Simulation summary

Q: What does DFT-PBEsol give for randomly placed interstitial C atoms in NiSi2 in Fm-3m (2.9 per 100 lattice sites) (remark: many defects may have changed form on relaxing)?
A: The atomic RMSD from ideal lattice sites is 0.20 angstrom, the largest principal strain against the perfect crystal at equal volume (in any cell, uncertain by up to 2 points) is 0.8 %, the average interstitial–Si coordination number is 3.1 and the average interstitial–Ni coordination number is 1.1.

Task: estimate the DFT-PBEsol result for H randomly substituted for N in cubic ZrN (zirconium(III) nitride) in Fm-3m, no. 225 (2.9 per 100 lattice sites, or 6% of the N sites).
Answer: atomic RMSD from ideal lattice sites 0.02 angstrom and largest principal strain against the perfect crystal at equal volume (in any cell, uncertain by up to 2 points) 0.2 %

Task: estimate the DFT-PBEsol result for randomly placed Ru vacancies in RuSi in Pm-3m (11.8 per 100 lattice sites, or 24% of the Ru sites).
Answer: atomic RMSD from ideal lattice sites 0.12 angstrom and largest principal strain against the perfect crystal at equal volume (in any cell, uncertain by up to 2 points) 0.4 %

Q: What does DFT-PBEsol give for randomly placed Rh vacancies in RhSi in Pnma (12.0 per 100 lattice sites, or 24% of the Rh sites)?
A: The atomic RMSD from ideal lattice sites is 0.21 angstrom and the largest principal strain against the perfect crystal at equal volume (in any cell, uncertain by up to 2 points) is 2.6 %.

Task: estimate the DFT-PBEsol result for Sc lattice sites left vacant at random in orthorhombic ScSi (scandium monosilicide) in Cmcm, no. 63 (6.2 per 100 lattice sites, or 12% of the Sc sites).
Answer: atomic RMSD from ideal lattice sites 0.06 angstrom and largest principal strain against the perfect crystal at equal volume (in any cell, uncertain by up to 2 points) 0.3 %

Task: estimate the DFT-PBEsol result for randomly placed Si atoms on Ta sites in TaN in P-6m2 (2.9 per 100 lattice sites, or 6% of the Ta sites).
Answer: atomic RMSD from ideal lattice sites 0.07 angstrom and largest principal strain against the perfect crystal at equal volume (in any cell, uncertain by up to 2 points) 0.5 %

Q: What does DFT-PBEsol give for randomly located oxygen interstitial defects (O_i) in orthorhombic NiSi (nickel monosilicide) in Pnma, no. 62 (12.0 per 100 lattice sites) (remark: a cell changed shape, which a film might not allow; not fully relaxed)?
A: The atomic RMSD from ideal lattice sites is 0.32 angstrom, the largest principal strain against the perfect crystal at equal volume (in any cell, uncertain by up to 2 points) is 11.3 %, the average interstitial–Si coordination number is 1.9 and the average interstitial–Ni coordination number is 2.2.

Task: estimate the DFT-PBEsol result for randomly placed Al vacancies in Al3Ti in I4/mmm (D022 structure, 6.2 per 100 lattice sites, or 8% of the Al sites).
Answer: atomic RMSD from ideal lattice sites 0.04 angstrom and largest principal strain against the perfect crystal at equal volume (in any cell, uncertain by up to 2 points) 0.3 %

Q: What does DFT-PBEsol give for Al randomly substituted for Ti in cubic TiN (titanium(III) nitride) in Fm-3m, no. 225 (5.8 per 100 lattice sites, or 12% of the Ti sites)?
A: The atomic RMSD from ideal lattice sites is 0.04 angstrom and the largest principal strain against the perfect crystal at equal volume (in any cell, uncertain by up to 2 points) is 0.2 %.

Task: estimate the DFT-PBEsol result for randomly located nitrogen interstitial defects (N_i) in cubic IrAl in Pm-3m, no. 221 (6.1 per 100 lattice sites, begun on the site that a DFT search chose) (remark: the interstitials may not be on their most stable site; many interstitials left their starting site; a cell changed shape, which a film might not allow; not fully relaxed).
Answer: atomic RMSD from ideal lattice sites 0.19 angstrom, largest principal strain against the perfect crystal at equal volume (in any cell, uncertain by up to 2 points) 3.7 %, average interstitial–Al coordination number 2.8 and average interstitial–Ir coordination number 2.2

Q: What does DFT-PBEsol give for Al lattice sites left vacant at random in tetragonal Al3Ta (tantalum trialuminide) in I4/mmm, no. 139 (D022 structure, 6.2 per 100 lattice sites, or 8% of the Al sites)?
A: The atomic RMSD from ideal lattice sites is 0.09 angstrom and the largest principal strain against the perfect crystal at equal volume (in any cell, uncertain by up to 2 points) is 2.1 %.

Q: What does DFT-PBEsol give for C randomly substituted for Si in orthorhombic TiSi2 (titanium disilicide) in Fddd, no. 70 (2.9 per 100 lattice sites, or 4% of the Si sites)?
A: The atomic RMSD from ideal lattice sites is 0.16 angstrom and the largest principal strain against the perfect crystal at equal volume (in any cell, uncertain by up to 2 points) is 0.5 %.

Task: estimate the DFT-PBEsol result for Zr randomly substituted for Al in tetragonal Al3Zr (zirconium trialuminide) in I4/mmm, no. 139 (D023 structure, 12.0 per 100 lattice sites, or 16% of the Al sites).
Answer: atomic RMSD from ideal lattice sites 0.13 angstrom and largest principal strain against the perfect crystal at equal volume (in any cell, uncertain by up to 2 points) 2.2 %

Q: What does DFT-PBEsol give for randomly placed Rh atoms on Al sites in RhAl in Pm-3m (11.8 per 100 lattice sites, or 24% of the Al sites) (remark: a cell changed shape, which a film might not allow)?
A: The atomic RMSD from ideal lattice sites is 0.16 angstrom and the largest principal strain against the perfect crystal at equal volume (in any cell, uncertain by up to 2 points) is 3.5 %.

Task: estimate the DFT-PBEsol result for randomly placed interstitial H atoms in Ir in Fm-3m (5.8 per 100 lattice sites).
Answer: atomic RMSD from ideal lattice sites 0.03 angstrom, largest principal strain against the perfect crystal at equal volume (in any cell, uncertain by up to 2 points) 0.1 % and average interstitial–Ir coordination number 6

Task: estimate the DFT-PBEsol result for O randomly substituted for N in tetragonal Mo2N (dimolybdenum nitride) in I41/amd, no. 141 (3.1 per 100 lattice sites, or 9% of the N sites) (remark: the perfect host distorts too; even the perfect host changes shape in PBEsol, so it may not keep this structure).
Answer: atomic RMSD from ideal lattice sites 0.10 angstrom and largest principal strain against the perfect crystal at equal volume (in any cell, uncertain by up to 2 points) 0.5 %

Q: What does DFT-PBEsol give for Sc randomly substituted for Al in cubic Al3Sc (scandium trialuminide) in Pm-3m, no. 221 (5.8 per 100 lattice sites, or 8% of the Al sites)?
A: The atomic RMSD from ideal lattice sites is 0.06 angstrom and the largest principal strain against the perfect crystal at equal volume (in any cell, uncertain by up to 2 points) is 0.1 %.

Task: estimate the DFT-PBEsol result for antisite mixing between the sublattices of trigonal Pt2Al3 in P-3m1, no. 164 (long-range order parameter 0.75, where 1 is ordered and 0 random).
Answer: atomic RMSD from ideal lattice sites 0.32 angstrom and largest principal strain against the perfect crystal at equal volume (in any cell, uncertain by up to 2 points) 0.9 %

Q: What does DFT-PBEsol give for C lattice sites left vacant at random in hexagonal WC (tungsten monocarbide) in P-6m2, no. 187 (5.9 per 100 lattice sites, or 12% of the C sites)?
A: The atomic RMSD from ideal lattice sites is 0.03 angstrom and the largest principal strain against the perfect crystal at equal volume (in any cell, uncertain by up to 2 points) is 0.6 %.

Task: estimate the DFT-PBEsol result for randomly located hydrogen interstitial defects (H_i) in cubic RuAl (ruthenium monoaluminide) in Pm-3m, no. 221 (11.8 per 100 lattice sites).
Answer: atomic RMSD from ideal lattice sites 0.07 angstrom, largest principal strain against the perfect crystal at equal volume (in any cell, uncertain by up to 2 points) 0.2 %, average interstitial–Al coordination number 2 and average interstitial–Ru coordination number 2

Q: What does DFT-PBEsol give for randomly placed N vacancies in W2N in I41/amd (6.2 per 100 lattice sites, or 19% of the N sites)?
A: The atomic RMSD from ideal lattice sites is 0.09 angstrom and the largest principal strain against the perfect crystal at equal volume (in any cell, uncertain by up to 2 points) is 1.4 %.

Task: estimate the DFT-PBEsol result for randomly placed C atoms on Si sites in WSi2 in I4/mmm (12.2 per 100 lattice sites, or 18% of the Si sites) (remark: the lattice partly rebuilt itself on relaxing; a cell changed shape, which a film might not allow; some light atoms bonded to each other).
Answer: atomic RMSD from ideal lattice sites 0.41 angstrom and largest principal strain against the perfect crystal at equal volume (in any cell, uncertain by up to 2 points) 3.8 %

Task: estimate the DFT-PBEsol result for P randomly substituted for Mo in cubic Mo (molybdenum) in Im-3m, no. 229 (3.0 per 100 lattice sites).
Answer: atomic RMSD from ideal lattice sites 0.02 angstrom and largest principal strain against the perfect crystal at equal volume (in any cell, uncertain by up to 2 points) 0.1 %

Task: estimate the DFT-PBEsol result for Al randomly substituted for Au in monoclinic AuAl in P21/m, no. 11 (6.0 per 100 lattice sites, or 12% of the Au sites) (remark: the perfect host distorts too; a cell changed shape, which a film might not allow).
Answer: atomic RMSD from ideal lattice sites 0.17 angstrom and largest principal strain against the perfect crystal at equal volume (in any cell, uncertain by up to 2 points) 4.5 %